First-principles data

formula	symmetry	method	remark	ΔEf [eV per atom]
HfTa2NbC4	R3m, No. 160	DFT (PBEsol)	-	-0.77
In5AlAs3Sb3	Amm2, No. 38	TM	doubtful: it includes the strain energy of another functional's geometry	-0.01
MnFeTi3O8	Cm, No. 8	DFT (r2SCAN)	not the ground state	-2.82
V2MoGe2	P4/mbm, No. 127	PET-OMat-S (machine-learned potential)	-	-0.16
ZrRuAl	Cmcm, No. 63	r2SCAN+SOC	doubtful: it includes the strain energy of another functional's geometry	-0.69
NbMo2SSe5	Cm, No. 8	r2SCAN+rVV10	doubtful: it includes the strain energy of another functional's geometry	-0.88
Zn5CdS5Se	P2	hybrid DFT (HSE06)	-	-0.92
ScTlGeBr6	P312	SevenNet-l3i5 (machine-learned potential)	-	-1.26